Simulation summary

Within PBEsol at r²SCAN's lattice, a pair made of a P-on-Si substitution and an Y-on-Hf substitution (P_Si–Y_Hf) in HfSiO4 [I41/amd] (charge 0, C2v symmetry, local vibrational mode: the only one) (remark: its lab check passed, but had no case like this; may lie within the host's longitudinal optical band) is found to have a wave number within the harmonic approximation of 1116 1/cm.

The band of the bend of OH bonded to Si (the higher in wavenumber of 2 such; one mode per cell) at the reacting site before the step O-Ru(C5H5)* + HCOOH → O-Ru(O2CH)* + CpH (earlier: RuCp2 binds at O-H and loses Cp as CpH) on α-cristobalite SiO2(101) with 4.9 single silanols per nm² (1.6 nm² cell) was studied in DFT (PBEsol) (remark: not checked against measurements), where its per-cell infrared absorption intensity for light polarized normal to the surface equals 38 km/mol.

An O atom (bonded to 2 In, 1 Ga and 1 Zn; 3.64 Å from the defect) at interstitial H (charge +1; as a hydroxyl; nearest metals Ga at 2.4 Å, Zn at 2.5 Å, Ga at 3.2 Å, Ga at 3.3 Å and In at 3.4 Å) in InGaZnO4 quenched into the amorphous state at 270 K ps⁻¹ was studied in DFT (r2SCAN) (remark: such values missed their lab check; a learned potential made the glass), where its ¹⁷O quadrupole coupling C_Q (eQV_zz/h) equals 0.99 MHz and its EFG asymmetry parameter η equals 0.72.

A pair made of an Y-on-Hf substitution and Li at an interstitial site (Y_Hf–Li_i) in baddeleyite-type HfO2 (charge -1, spin 1/2, about C1 symmetry, nucleus: O with 4 Hf at 2.11 to 2.25 Å, 2.14 Å from the atom with the most spin) was studied in hybrid DFT (HSE06) (remark: this charge is never the stable one), where its oxygen-17 hyperfine interaction tensor eigenvalue closest to zero equals 2.48 MHz, its ¹⁷O HFC principal value Aii (second largest in magnitude) equals 4.13 MHz, its largest-magnitude principal value of the ¹⁷O hyperfine tensor equals -17.7 MHz and its core correction A1c to the ¹⁷O Fermi-contact hyperfine coupling equals 3.94 MHz.

Within hybrid DFT (HSE06), a pair made of an Ag-on-Zn substitution and a Sn-on-Zn substitution (Ag_Zn–Sn_Zn) in wurtzite ZnO [P63mc] (charge +2, spin 1/2, about C1 symmetry, nucleus: Zn with 4 O at 1.94 to 2.00 Å, 3.05 Å from the atom with the most spin) (remark: the sign means little, as η is near 1) is found to have an eQV_zz/h (⁶⁷Zn) of -7.22 MHz and an EFG asymmetry parameter η of 0.93.

Within hybrid DFT (HSE06), As on O's site in α-Al2O3 [R-3c] (net spin 0 μB at charge +5 and 1 μB at charge +4) (remark: it has rearranged away from the named sites; an unsure charge correction; such values missed their lab check) is found to have a reorganisation energy λ for q = +5, starting at the q = +4 equilibrium geometry of 1.26 eV, an electron–phonon coupling strength (Huang–Rhys factor) in charge state +5, from the geometry of charge state +4 of 21, an effective vibrational energy ħΩ of the charge +5 state along the +5/+4 configuration coordinate of 50 meV, a reorganisation energy λ for q = +4, starting at the q = +5 equilibrium geometry of 1.29 eV, an electron–phonon coupling strength (Huang–Rhys factor) in charge state +4, from the geometry of charge state +5 of 21 and an effective vibrational energy ħΩ of the charge +4 state along the +5/+4 configuration coordinate of 52 meV.

A pair made of a Li-on-Ga substitution and a Zn-on-Ga substitution (Li_Ga–Zn_Ga) in wurtzite GaN (ground-state configuration in each charge state) was studied in DD-r²SCAN (remark: the pair may not be bound; not checked against measurements), where its lowest eigenvalue of the elastic dipole tensor in charge state -3, with the Fermi level at the VBM (positive for lattice expansion) equals 4.0 eV, its intermediate principal component of the defect elastic dipole in charge state -3, Fermi energy at the valence-band maximum, positive for a defect that expands the host equals 4.2 eV and its P1 in the -3 charge state for EF = Ev (elastic dipole principal values ordered P1 ≥ P2 ≥ P3, positive for dilatation of the crystal) equals 10.7 eV.

O loss from adsorbed N2O to give N2* and O* on Ru(0001) after preadsorption of 1.9 C5H5 per nm² (simulation cell of 1.59 nm² in the surface plane) was studied in rev-vdW-DF2 (remark: this method missed its lab check on clean surfaces' barriers; the clean surface's value is doubtful; the clean surface's cell may differ in width), where its change in apparent activation energy relative to the clean surface, both measured from the gas phase equals -0.16 eV.

Cu diffusion along the Σ5 (310)[001] symmetric tilt grain boundary in fcc Al was studied in DFT (r2SCAN) (remark: this method missed its lab check), where its ΔE_seg (reference: most stable solute site in bulk Al, negative = segregation favored) equals -0.44 eV.

A K-on-Nb substitution (K_Nb) in Nb4N3 [I4/mmm] (lowest-energy inequivalent site, rich limits bounded by the elemental phases or spontaneous vacancy formation, competing compounds not considered) was studied in optB86b-vdW on r²SCAN geometries (remark: not checked against measurements), where its solution energy of K under Nb-rich conditions, relative to bulk K equals 4.07 eV and its solution energy of K under N-rich conditions, relative to bulk K equals 2.06 eV.

Within hybrid DFT (HSE06), W on Ga's site with added H near the interface of amorphous Al2O3 on β-Ga2O3(-201) (site 7.0 Å deep in the β-Ga2O3 layer from interface 1) (remark: one site in one model; the passivant doesn't stay bonded at the defect; its depth differs with its charge; not checked against measurements) is found to have a binding energy (positive if bound) relative to interstitial H 4.3 Å into the β-Ga2O3 (Fermi level at the VBM of β-Ga2O3) of -1.01 eV and a binding energy (positive if bound) relative to interstitial H 4.3 Å into the β-Ga2O3 (Fermi level at the CBM of β-Ga2O3) of 0.09 eV.

Within HSE06 ΔSCF on r²SCAN+rVV10 geometries, a surface Al atom (bonded to 3 N, and to Cl of the adsorbate; 0.1 Å below the adsorbate-free surface's top heavy atom) beside intact adsorbed Cl2 on clean (10-10) surface of AlN (adsorbate coverage of 1.08 per nm²) (remark: its lab check passed, but had no case like this; its calibration, in a metal, may not carry over; at best metastable, as a reacted form is lower) is found to have an EB(Al 2p3/2) (adsorbate-free surface E_vac = 0, calibrated to one experimental line) of 78.30 eV.

The band of the bend of NH bonded to C and two Mo (mixed with the bend of CH bonded to two C and Mo; the 3rd highest in wavenumber of 3 such; one mode per cell) at the reacting site after the step aniline → NHPh* + H* (aniline dissociates at a bond to H) on bare Mo(110) (1.1 nm² cell) was studied in DFT (PBEsol) (remark: not checked against measurements; the product may have lower forms), where its per-cell infrared absorption intensity for light polarized normal to the surface equals 1.0 km/mol.

Cu6 supported on H-capped Si(110), with a single H atom per top-layer Si atom (lowest-lying isomer found, unreacted with the support) was studied in HSE06+D3(BJ)//r²SCAN+rVV10 (remark: the same calculation in r2SCAN+rVV10 missed its lab check; includes a change of depth between the clusters; a larger cell may hold a lower, longer shape; rests on an intact structure that is metastable against reacting with the surface), where its dissociation energy into adsorbed 4-atom and 2-atom clusters equals 1.47 eV.

Within r²SCAN+rVV10, the removal of one surface atom as Rh(g) on initially bare Rh(100), after adsorbing 10.5 H per nm² (1.15 nm² cell) (remark: not checked against measurements; an upper bound; r2SCAN+rVV10's magnetism here may be an artefact) is found to have an energy of removal at the most favourable site found, using surface ligands where any are needed of 6.51 eV.

An Os-on-Nb substitution (Os_Nb) in NbC [Fm-3m] was studied in PBEsol on r²SCAN geometries (remark: not checked against measurements; the ideal crystal is unstable in this method), where its Os impurity formation energy, referenced to bulk Os and bulk Nb equals 3.77 eV.